r2SCAN+rVV10 gives the etch reaction LaF3(s) + en(g) → LaF3(en)(g) (en = ethylenediamine) of bulk LaF3 (space group P-3c1) an overall reaction energy per atom removed of 2.99 eV. r2SCAN+rVV10 predicts that the reaction Sr* + 2 F* + H(Me2amd)(g) → Sr vacancy + SrF(Me2amd)(g) + HF(g) (Me2amd = N,N'-dimethylacetamidinate) at a top Sr atom (originally bonded to 7 F) on SrF2(111) surface (1.29 nm² cell) (remark: this method missed its lab check on which materials etch) has an overall reaction energy per atom removed of 7.19 eV. ωB97M-V//r2SCAN+rVV10 gives the reaction Zr* + 4 F* + 4 SiCl4(g) → Zr vacancy + ZrCl4(g) + 4 SiFCl3(g) at a top Zr atom (originally bonded to 6 F) on β-ZrF4(100) (1.54 nm² cell) (remark: r2SCAN+rVV10 missed its lab check on which materials etch) an overall reaction energy per atom removed of 2.28 eV. RPBE//r2SCAN+rVV10 gives the reaction Hf* + 4 F* + SiBr4(g) → Hf vacancy + HfF3Br(g) + SiFBr3(g) at a top Hf atom (originally bonded to 6 F) on HfF4(100) surface (1.52 nm² cell) (remark: r2SCAN+rVV10 missed its lab check on which materials etch) an overall reaction energy per atom removed of 0.56 eV. RPBE//r2SCAN+rVV10 predicts that the reaction Al* + 3 F* + SiCl4(g) → Al vacancy + AlF2Cl(g) + SiFCl3(g) at a top Al atom (originally bonded to 3 O and 3 F) on fluorinated α-Al2O3(0001) with 15.3 F/nm² (1.37 nm² cell) (remark: r2SCAN+rVV10 missed its lab check on which materials etch) has an overall reaction energy per atom removed of 2.18 eV. r2SCAN+rVV10 predicts that the etch reaction ZnO(s) + 2 HCl(g) + THF(g) → ZnCl2(THF)(g) + H2O(g) of ZnO bulk (space group P63mc) has an overall reaction energy per atom removed of -0.73 eV. RPBE//r2SCAN+rVV10 gives the reaction Hf* + 4 F* + 2 CH3COOH(g) → Hf vacancy + HfF2(CH3COO)2(g) + 2 HF(g) at a top Hf atom (originally bonded to already come out onto the surface, 6.3 Å from its site, and has 6 F) on fluorine-terminated m-HfO2(-111) with a F surface density of 18.3 nm⁻² (in a rebuilt form of the surface, 1.31 nm² cell) (remark: r2SCAN+rVV10 missed its lab check on which materials etch; the surface has many rebuilt forms, and lower ones may exist; the surface is metastable, as it has a lower form) an overall reaction energy per atom removed of 1.63 eV. rev-vdW-DF2//r2SCAN+rVV10 predicts that the reaction Cu* + 2 Cl* + NMe3(g) → Cu vacancy + CuCl2(NMe3)(g) at a top Cu atom (originally bonded to 4 Cl) on CuCl2(001) (1.67 nm² cell) (remark: not checked against measurements; a lower magnetic state may exist; its electronic state is in doubt) has an overall reaction energy per atom removed of 1.53 eV. r2SCAN+rVV10 gives the etch reaction InF3(s) + HI(g) → InF2I(g) + HF(g) of InF3 bulk (space group R-3c) an overall reaction energy per atom removed of 2.61 eV. r2SCAN+rVV10 predicts that the reaction Cd* + 2 F* + CH4(g) → Cd vacancy + CdF(CH3)(g) + HF(g) at a top Cd atom (originally bonded to 7 F) on CdF2(111) surface (1.50 nm² cell) (remark: this method missed its lab check on which materials etch) has an overall reaction energy per atom removed of 5.25 eV. RPBE//r2SCAN+rVV10 gives the reaction Al* + 3 F* + THF(g) → Al vacancy + AlF3(THF)(g) at a top Al atom (originally bonded to 5 F) on α-AlF3(01-12) at its fivefold site (1.92 nm² cell) (remark: not checked against measurements) an overall reaction energy per atom removed of 1.99 eV. HSE06-D3(BJ)//r2SCAN+rVV10 predicts that the reaction Ni* + 2 Cl* + 2 C2H6(g) → Ni vacancy + Ni(C2H5)2(g) + 2 HCl(g) at a top Ni atom (originally bonded to 5 Cl) on NiCl2(10-14) (1.44 nm² cell) (remark: r2SCAN+rVV10 missed its lab check on which materials etch) has an overall reaction energy per atom removed of 6.68 eV. r2SCAN+rVV10 gives the reaction Ni* + 2 F* + Hacac(g) → Ni vacancy + NiF(acac)(g) + HF(g) at a top Ni atom (originally bonded to 5 F) on NiF2(110) surface (1.20 nm² cell) (remark: this method missed its lab check on which materials etch) an overall reaction energy per atom removed of 4.80 eV. rev-vdW-DF2//r2SCAN+rVV10 gives the reaction In* + 3 HCl(g) + 2 THF(g) → In vacancy holding 3 H + InCl3(THF)2(g) at a top In atom (originally bonded to 5 O) on clean bixbyite In2O3(111) (1.78 nm² cell) (remark: not checked against measurements) an overall reaction energy per atom removed of -2.95 eV. r2SCAN+rVV10 gives the reaction Sn* + 4 F* + 2 PMe3(g) → Sn vacancy + SnF4(PMe3)2(g) at a top Sn atom (originally bonded to 6 F) on SnF4(001) surface (1.65 nm² cell) (remark: not checked against measurements) an overall reaction energy per atom removed of 1.80 eV. ωB97M-V//r2SCAN+rVV10 predicts that the reaction Zr* + 4 F* + Zn(C2H5)2(g) → ZrF3(C2H5)(g) + ZnF(C2H5)(g) at the added Zr atom (originally bonded to 6 F) on β-ZrF4(100) with one extra ZrF4 unit (1.54 nm² cell) (remark: r2SCAN+rVV10 missed its lab check on which materials etch) has an overall reaction energy per atom removed of 3.19 eV. rev-vdW-DF2//r2SCAN+rVV10 predicts that the etch reaction MgO(s) + 2 HCl(g) + 2 PMe3(g) → MgCl2(PMe3)2(g) + H2O(g) of bulk MgO (space group Fm-3m) (remark: only r2SCAN+rVV10 has a lab check's verdict) has an overall reaction energy per atom removed of -0.63 eV. RPBE//r2SCAN+rVV10 predicts that the reaction Ga* + 3 F* + Al(CH3)3(g) → Ga vacancy + GaF2(CH3)(g) + AlF(CH3)2(g) at a top Ga atom (originally bonded to 5 F) on amorphous GaF3 (1.39 nm² cell) (remark: r2SCAN+rVV10 missed its lab check on which materials etch; one site of one small amorphous model) has an overall reaction energy per atom removed of 0.12 eV. RPBE//r2SCAN+rVV10 predicts that the etch reaction ScF3(s) + 2 HCOOH(g) → ScF(HCOO)2(g) + 2 HF(g) of bulk ScF3 (space group Pm-3m) (remark: only r2SCAN+rVV10 has a lab check's verdict) has an overall reaction energy per atom removed of 2.39 eV. ωB97M-V//r2SCAN+rVV10 predicts that the etch reaction ZnF2(s) + HNMe2(g) → ZnF(NMe2)(g) + HF(g) of bulk ZnF2 (space group P42/mnm) (remark: only r2SCAN+rVV10 has a lab check's verdict) has an overall reaction energy per atom removed of 3.31 eV. HSE06-D3(BJ)//r2SCAN+rVV10 predicts that the reaction La* + 3 HCl(g) + PEt3(g) → La vacancy holding 3 H + LaCl3(PEt3)(g) at a top La atom (originally bonded to 6 O) on pristine (0001) facet of h-La2O3 (1.20 nm² cell) (remark: not checked against measurements) has an overall reaction energy per atom removed of -2.42 eV. RPBE//r2SCAN+rVV10 predicts that the reaction Ga* + 3 F* + 2 C2H6(g) → Ga vacancy + GaF(C2H5)2(g) + 2 HF(g) at a top Ga atom (originally bonded to 3 F and 2 O) on β-Ga2O3(010) slab with a fluorinated surface holding 11.6 F per nm² (1.37 nm² cell) (remark: r2SCAN+rVV10 missed its lab check on which materials etch; the surface is metastable, as it has a lower form) has an overall reaction energy per atom removed of 3.90 eV. rev-vdW-DF2//r2SCAN+rVV10 gives the reaction Sn* + 4 F* + 2 HCl(g) → Sn vacancy + SnF2Cl2(g) + 2 HF(g) at a top Sn atom (originally bonded to 5 O and 1 F) on fluorinated rutile SnO2(110) (9.3 F/nm²) (1.29 nm² cell) (remark: r2SCAN+rVV10 missed its lab check on which materials etch; sensitive to the slab's thickness) an overall reaction energy per atom removed of 3.90 eV. ωB97M-V//r2SCAN+rVV10 predicts that the etch reaction MgF2(s) + Hhfac(g) → MgF(hfac)(g) + HF(g) of bulk MgF2 (space group P42/mnm) (remark: only r2SCAN+rVV10 has a lab check's verdict) has an overall reaction energy per atom removed of 3.27 eV. ωB97M-V//r2SCAN+rVV10 predicts that the reaction Hf* + 4 F* + 2 CO(g) → Hf vacancy + HfF4(CO)2(g) at a top Hf atom (originally bonded to already come out onto the surface, 6.3 Å from its site, and has 6 F) on fluorinated monoclinic HfO2(-111), with 18.3 F per nm² (in a rebuilt form of the surface, 1.31 nm² cell) (remark: not checked against measurements; the surface has many rebuilt forms, and lower ones may exist; the surface is metastable, as it has a lower form) has an overall reaction energy per atom removed of 2.39 eV.